Simulation summary

beta-gallium(III) oxide, Ti-F pair (Ti_Ga–F_O), charge +1, spin 1/2, on the O site with 3 Ga at a mean 1.91 Å and the Ga site with 6 O at a mean 2.00 Å, about C1 symmetry, nucleus: F with 1 Ga at 1.93 Å and 1 Ti at 2.14 Å, part of the defect, 2.14 Å from the atom with the most spin by DFT-HSE06 => Voronoi atomic spin population ρ 0.019 electrons, p-orbital spin population in the atom's PAW sphere 0.001 electrons